crystal  symmetry  measured  functional  remark  result
tetragonal MgV<sub>4</sub>Rh<sub>5</sub>  P4/mmm  -  r²SCAN  -  Curie Weiss temperature 51 K
hcp Er  -  ordered moment = 9 μB (hcp, for Er, neutron diffraction)  r2SCAN+D4  4f moments left out  spin moment of Er 0.34 μB
tetragonal C<sub>8</sub>H<sub>16</sub>HgMnN<sub>12</sub>S<sub>8</sub>  I-4  -  r2SCAN with spin–orbit coupling  -  magnetic anisotropy constant 0.010 MJ/m³; magnetic anisotropy energy 0.038 meV per magnetic atom
orthorhombic Y<sub>4</sub>O<sub>4</sub>Te<sub>3</sub>  Amm2  -  r2SCAN shifted to the HSE06 gap  -  direct absorption at 589 nm 41 per μm
In0.4375Al0.5625As0.375P0.625/GaAs on GaAs(110)  -  -  HSE06 with spin–orbit coupling  -  electron barrier from the first layer into the second -0.145 eV
amorphous W52Ta26Si15P7  -  -  r²SCAN  a learned potential made the glass  Young's modulus 190.884 GPa
orthorhombic RbNa<sub>8</sub>Ga<sub>3</sub>P<sub>6</sub>  Pnma  -  r2SCAN shifted to the HSE06 gap  -  onset of direct absorption at 10 per μm 2.61 eV
trigonal CaIrAsO<sub>6</sub>  P-31c  -  r²SCAN  -  field gradient Vzz (Ir) -22.6 ×10²¹ V/m²; field gradient's asymmetry (Ir) 0.00